{"formula": "bare Si(100), with buckled dimers (p(2×2))", "case": "one impact of a neutral 50 eV Xe atom, incident along the normal, on a line that passes 1.79 Å from Si at the top and 0.84 Å from Si 1.4 Å below the top, slab at 0 K, depths below the host's highest atom, negative above it", "xc": "r²SCAN molecular dynamics", "remark": "one trajectory, not a mean", "depth of the projectile (at 48.9 fs) [Å]": 0.14, "depth of the projectile (at 175 fs) [Å]": 4.51, "depth of the projectile (at 457 fs) [Å]": 3.41, "depth of the projectile (at 751 fs) [Å]": 1.27, "depth of the projectile (at 1045 fs) [Å]": -1.48}